At the DFT-r2SCAN level, monoclinic Hf3O3N2 (space group Cm, No. 8) shows a shear modulus of elasticity of 83.6 GPa, an elastic modulus of 220 GPa, a Poisson ratio (ν) of 0.32, a calculated density of 9.12 g cm⁻³, a bulk modulus −V(∂P/∂V) of 198 GPa and a universal anisotropic index of 0.91.
According to DFT-r2SCAN, trigonal gallium tin fluoride (Ga2SnF8) (space group P-3m1, No. 164) has a shear modulus of elasticity of 16.6 GPa, an elastic modulus of 46.3 GPa, a Poisson ratio (ν) of 0.39, a calculated density of 4.33 g cm⁻³, a bulk modulus −V(∂P/∂V) of 69.2 GPa and a universal anisotropic index of 9.1.